Computed values

We ran PET-OMat-S (machine-learned potential) on hexagonal TaNbN2 [P-6m2] and found that its incompressibility is 332 GPa.

We ran PBEsol on trigonal CdBeSSe [P3m1] and found that its incompressibility is 63 GPa.